Computed values

| compound | symmetry | case | method | remark | result |
|---|---|---|---|---|---|
| ErCu2Si2 | I4/mmm | (100) surface, 3.9 Å film | PBEsol | - | density of states within about 0.2 eV of the Fermi level 1.833 states/eV per atom; spin polarisation near the Fermi level -77.75 %; largest spin moment on one atom 2.472 μB |
| Cu₃NiO₄ | Fmmm | - | PBEsol | - | theoretical band gap 0.00 eV |
| Mn6Ga5Al | Cmmm | - | r2SCAN | - | volume 13.5 Å³ per atom |
| In₄NPAs₂ | P4̄2m | point defect S_As, 1 in 8 | HSE06 | - | density of states within about 0.4 eV of the Fermi level 0.084 states/eV per atom |
| ZrTe₂ | C2/m | - | HSE06 | - | density of states within about 0.2 eV of the Fermi level 0.244 states/eV per atom |
| NaAlP₂Se₆ | - | neutral point defect V_Al in a sheet, 40-atom cell, from the pure elements | TM | doubtful: it includes the strain energy of another functional's geometry | defect formation energy 5.01 eV |
| Hf6C | P-31m | neutral Hf vacancy, 28-atom cell | r2SCAN | - | mean outward shift of the defect site's first shell of neighbours 0.066 Å; largest shift of a host atom 0.114 Å |
| Hf₄NiSi | I422 | point defect Pt_Ni, 1 in 4 | r2SCAN+rVV10 | - | substitution energy -1.34 eV |
| W₃VS₄Te₄ | P3m1 | point defect Se_Te (site 2 of 4), 1 in 16 | HSE06+D3(BJ) | doubtful: it includes the strain energy of another functional's geometry | substitution energy -0.93 eV |
| monoclinic BaIrO3 | C2/m | - | vdW-DF-cx | doubtful: it includes the strain energy of another functional's geometry | energy of formation -1.91 eV per atom |
| Sn₃Se₃S | P2₁/m | 2D sheet, 1 layer | r2SCAN+rVV10 | - | ionization potential 5.05 eV |
| (110)-oriented AgCu₂Al surface | P4mm | 10.9 Å film | r2SCAN+D3(BJ)+SOC | doubtful: it includes the strain energy of another functional's geometry | surface energy 1.63 J/m² |
| Sc₃P₂ | Pnma | point defect Sb_P (7-fold site), 1 in 16 | MACE-MPA-0 (machine-learned potential) | - | substitution energy 1.80 eV |
| Na3HClF | C2/m | - | PBEsol | - | mean electronic relative permittivity 2.518; long-wavelength refractive index (mean over directions) 1.587 |
| Cd₇Se₂Te₅ | R3m | neutral point defect Hᵢ, 42-atom cell | r2SCAN | doubtful: the moment doesn't fit the electron count, so bands are partly filled on this k-mesh | net spin moment of the cell 0.778 μB; largest spin moment on one atom 0.056 μB |
| Sc₆Si₂GeBr₆ | C2/m | - | r2SCAN+D3(BJ) | - | density of states within about 0.4 eV of the Fermi level 0.177 states/eV per atom; energy of mixing from Sc2GeBr2 and Sc2SiBr2 in the R-3m structure 0.121 meV/atom |